Calculated properties

MACE-MPA-0 (machine-learned potential) predicts that Pd_B (site 2 of 4) in β-B₃Si (1/24 substitution) has a substitutional energy of 1.99 eV.